DFT results

ordered InP₀.₂₅As₀.₇₅ (I4̄2m) | DFT (PBEsol) | B0: 58 GPa
IrSi₂ (Pnnm) | DFT (PBEsol) | B0: 185 GPa
As₅BGa₂In₂ (I4̄m2) | DFT-LDA | B0: 74 GPa
As₂Fe (Pnnm), at a pressure of 2 GPa | DFT (PBEsol) | B0: 169 GPa
CdS₂SeTeZn₃ (Amm2) | Stillinger-Weber (force field) | B0: 76 GPa
La2NSeF (C2/m) | PET-MAD-S 1.6 (machine-learned potential) | B0: 62 GPa
Al₂GeIr₂ (P3̄m1) | HSE06 hybrid DFT | B0: 201 GPa
double perovskite Ba₂O₆ScTa | DFT (PBEsol) | B0: 163 GPa
BInNiRh₂ (P4/mmm) | MACE-MPA-0 (machine-learned potential) | B0: 174 GPa
HfP₄Ta₃ (Pm3̄m) | HSE06 hybrid DFT | B0: 190 GPa
B₂FeLa₂NiRh₄ (I4/mmm) | DFT (PBEsol) | B0: 170 GPa
AuOScSe (Cmme) | DFT (PBEsol) | B0: 102 GPa